r²SCAN+rVV10 predicts that the reaction Si-N + HBr → Si-Br + H-N of one molecule with one Si-N bond in non-crystalline SiCN hydrogenated to 39 at.% H (cell formula Si36N22C28H54) (one representative 1.77 Å bond, attacked Si coordinated by 1 N and 3 C, leaving N by 3 Si at 113° and 119° to that bond) (remark: this method missed its lab check on reaction energies; the glass is a bond-switching model) has a reaction Gibbs energy at 25 °C and 1 bar partial pressure of each gas of 1.36 eV, a reaction Gibbs energy at 400 °C and 1 bar partial pressure of each gas of 1.93 eV and a reaction Gibbs energy at 900 °C and 1 bar partial pressure of each gas of 2.66 eV.